Calculated properties

TiV$_2$Mo intermetallic (space group Fm-3m, no. 225) by MACE-MPA-0 (machine-learned potential) (remark: without LO-TO splitting) => maximum zone-center phonon frequency (no LO-TO splitting) 276 cm-1